Task: estimate the PBEsol result for TlHF2 (#194).
Answer: harmonic average of the effective mass of holes over crystal directions 2.850 m_0, G_H 3.34 GPa, VRH Young's modulus 9.58 GPa, c11 27.80 GPa and c12 20.06 GPa

Task: estimate the PBEsol result for Cd3Zn5Se4Te4 (#160) (ε_[0001] = -1.5%, uniaxial).
Answer: strain energy E_s 1.505 meV atom⁻¹ and uniaxial stress σ (positive in tension) -1.113 GPa